With r2SCAN+rVV10, we obtain for tricarbonyl(cycloheptatriene)molybdenum adsorbed on a full inhibitor layer of butylphosphonic acid (bound by BuPO3H2 + OH* → PC4H10O3* + H2O; 3.4 per nm²) on a-SiO₂ (4.1 OH/nm²) (cell footprint 1.45 nm²) (remark: one patch of a glass that a learned potential made; the slab has a lower form) a nearest-neighbor distance from the molecule's H to inhibitor O of 2.38 Å, a h(Mo) of the precursor above the uppermost heavy atom of the unperturbed layer of 0.4 Å and a net Bader charge of the adsorbed molecule of -0.01 e.